First-principles data

[rVV10] TiSn2Te6 (space group C2/m): density of states N(E) averaged over approximately E_F ± 0.2 eV = 0.688 states/eV per atom, isotropic shear modulus μ (Hill approximation) = 8.94 GPa, modulus of elasticity (Hill average) = 24.71 GPa, Poisson's ratio ν_H in the Hill approximation = 0.383
[HISS] NbPt2Cu (space group P4/mmm): density of states N(E) averaged over approximately E_F ± 0.2 eV = 0.719 states/eV per atom, avg. Fermi velocity v_F = 4.027 10⁵ m/s
[HSE12s] Mo2TaN3 (space group Amm2): density of states N(E) averaged over approximately E_F ± 0.2 eV = 0.424 states/eV per atom
[DFT (r2SCAN)] ScGe (scandium monogermanide) (space group Cmcm): density of states N(E) averaged over approximately E_F ± 0.2 eV = 0.470 states/eV per atom, avg. Fermi velocity v_F = 4.774 10⁵ m/s
[DFT-PBEsol] TaRuCu (space group I4mm): density of states N(E) averaged over approximately E_F ± 0.2 eV = 0.563 states/eV per atom, avg. Fermi velocity v_F = 1.933 10⁵ m/s, isotropic shear modulus μ (Hill approximation) = 75.30 GPa, modulus of elasticity (Hill average) = 204.0 GPa, elastic stiffness c11 = 284.2 GPa, elastic stiffness c12 = 244.8 GPa
[DFT-PBEsol] Ta2Ni3Rh (space group R-3m) (remark: doubtful: the average over energy may be far from the value at the Fermi level itself, and can even change the other way): density of states N(E) averaged over approximately E_F ± 0.2 eV = 1.146 states/eV per atom
[N12-SX] CaPdAuGa (space group R3m): density of states N(E) averaged over approximately E_F ± 0.2 eV = 0.362 states/eV per atom, avg. Fermi velocity v_F = 9.452 10⁵ m/s
[DFT (r2SCAN)] Sn2Cu2AuAg3 (space group Amm2): density of states N(E) averaged over approximately E_F ± 0.2 eV = 0.257 states/eV per atom
[DFT (r2SCAN)] CoIrZrMg (space group F-43m): density of states N(E) averaged over approximately E_F ± 0.2 eV = 0.264 states/eV per atom, avg. Fermi velocity v_F = 3.363 10⁵ m/s
[hybrid DFT (HSE06)] SnAu4In3 (space group Im-3m), on the lattice of Mg3Au4Sn: density of states N(E) averaged over approximately E_F ± 0.2 eV = 0.335 states/eV per atom
[revTPSS] SrIrZn (space group Imma): density of states N(E) averaged over approximately E_F ± 0.2 eV = 0.658 states/eV per atom
[MN12-L] Bi2O2Te (bismuth oxytelluride) (space group I4/mmm), +1.6% biaxial strain in the (110) plane, other dimensions held: density of states N(E) averaged over approximately E_F ± 0.2 eV = 0.051 states/eV per atom
[sX-LDA] AlAuTa (space group P4/nmm): density of states N(E) averaged over approximately E_F ± 0.2 eV = 0.409 states/eV per atom
[DFT-PBEsol] ZrTi (space group Pmma): density of states N(E) averaged over approximately E_F ± 0.2 eV = 1.204 states/eV per atom, Drude plasma energy ħω_p averaged over directions = 3.866 eV, ρ_0λ averaged over transport directions = 12.46 10⁻¹⁶ Ω m²
[TM] Sc3PTe2 (space group I4/mmm): density of states N(E) averaged over approximately E_F ± 0.2 eV = 0.433 states/eV per atom
[v2-sregTM] SrMg2Cu (space group R3m): density of states N(E) averaged over approximately E_F ± 0.2 eV = 0.667 states/eV per atom, avg. Fermi velocity v_F = 5.603 10⁵ m/s